hexagonal ZnS (zinc monosulfide) in P63mc, #186, (0001) in-plane biaxial strain of -0.8% by PBEsol => electron effective mass m* 0.17 m₀ [expt.: unstrained ZnS (phase not stated): electron mass = 0.28 m_e (300 K)]
trigonal TiSiO4 (titanium orthosilicate) in P-3m1, #164 by BLYP => electron effective mass m* 1.21 m₀
tetragonal KYZr2O6 in P4/mmm, #123 by SCAN => electron effective mass m* 0.54 m₀
tetragonal CdPbO2 in P4mm, #99, under 1.5 GPa by GLLB-SC => electron effective mass m* 0.50 m₀
orthorhombic ordered Ge0.5Si0.5O2 in Cmmm, #65 by RPBE+U => electron effective mass m* 0.31 m₀
ScAlNb2O8 in C222, +3.6% biaxial strain in the (010) plane by PBEsol (remark: doubtful) => electron effective mass m* 0.49 m₀
Pb2SSe in P4/nmm by LDA (VWN) (remark: doubtful: the gap is so narrow that the bands may be inverted) => electron effective mass m* 0.12 m₀
Al8As7Sb in Pm, -2.4% uniaxial strain along [010] by LDA => electron effective mass m* 0.29 m₀